As at the Σ3 (112)[11̄0] symmetric tilt grain boundary of bcc Mo, solute swapped for a Mo atom 1.4 Å from the plane of the boundary, one per 0.73 nm² of boundary area | DFT (r2SCAN) (remark: this method missed its lab check) | segregation energy relative to a substitutional site in bulk Mo (negative = favorable segregation): -0.41 eV